Computed values

When one impact of a neutral 25 eV Ar atom on α-quartz SiO2(0001) with a geminal silanol coverage of 9.7 nm⁻² after HCl addition at 5.6 nm⁻² (normal incidence, aim point 0.1 Å from the highest-lying Si, line–atom distances 1.22 Å (Cl, 0.6 Å above top) and 0.10 Å (Si, 1.1 Å below top), 0 K slab) is calculated with r2SCAN molecular dynamics (remark: the total energy wasn't well conserved; one trajectory, not a mean), the largest kinetic energy acquired by a recoiling Si atom of the target is 1.73 eV, the largest kinetic energy acquired by a recoiling O atom of the target is 4.73 eV, the largest kinetic energy acquired by a recoiling H atom of the target is 0.52 eV and the largest kinetic energy acquired by a recoiling Cl atom of the target is 9.59 eV. When S on O's site in α-quartz GeO2 (P3121) (net spin 1 μB at charge +1 and 0 μB at charge 0) is calculated with HSE06 + one-dimensional multiphonon theory (remark: the same atoms are lower as another defect; such values missed their lab check badly, and real capture can be far faster), the hole-capture cross section of the 0 charge state at 300 K, direct multiphonon process is 1.8e-17 cm², the hole-capture cross section of the 0 charge state at 150 K, direct multiphonon process is 1.5e-17 cm², the hole-capture cross section of the 0 charge state at 450 K, direct multiphonon process is 2.4e-17 cm², the Cp (300 K, direct multiphonon capture, defect charge q = 0 before capture) is 6.5e-11 cm³/s and the thermal activation energy of σp near 300 K, hole capture by the defect in charge state 0 is 0.02 eV.